DFT results

r2SCAN meta-GGA predicts that BaSe2 in P63/mmc, #194 has an electronic permittivity by r2SCAN of 4.53.

r2SCAN meta-GGA predicts that SnPbO2 in Pc, #7 has an electronic permittivity by r2SCAN of 6.08.

r2SCAN meta-GGA gives HSiBO3 in R3 an electronic permittivity by r2SCAN of 1.51.

r2SCAN meta-GGA gives double perovskite BiNaCs2Br6 an electronic permittivity by r2SCAN of 3.35.

r2SCAN meta-GGA predicts that BaSeO3 in P21/m, #11 has an electronic permittivity by r2SCAN of 3.15.

r2SCAN meta-GGA gives GeMo2Si3N8 in P3m1, #156 an electronic permittivity by r2SCAN of 7.23.

r2SCAN meta-GGA predicts that Na2Be4SiP2 in I4/mmm has an electronic permittivity by r2SCAN of 11.99.

r2SCAN meta-GGA predicts that KSbF6 in Ia-3, #206 has an electronic permittivity by r2SCAN of 1.91.